{"compound": "KTlBr2 (potassium thallium bromide)", "space_group": "R-3m", "method": "DFT (PBEsol)", "remark": "without LO-TO splitting", "highest optical phonon frequency at Γ [cm⁻¹]": 119}